r2SCAN meta-GGA run on Li3NiS8 [R-3] finished: formation energy = -0.55 eV per atom
r2SCAN meta-GGA run on Fe4AlSi3 [P4/mmm], spin-orbit: if heavy finished: electrical resistivity of a square nanowire 8 nm wide at room temperature (r2SCAN, with any SOC correction) = 16.6 μΩ·cm
r2SCAN meta-GGA run on Mg2Ni9Zn2Ga6 [R-3m] finished: room-temperature resistivity = 11.0 μΩ·cm
r2SCAN+rVV10 run on ZnIn2NF5 [Pmn21] finished: volume per atom = 13.2 Å³/atom